DFT results

With r2SCAN, we obtain for Ta4WRu3 (space group I4/mmm, tetragonal) a resistivity times mean free path along worst axis of 21.0 ×10⁻¹⁶ Ω m².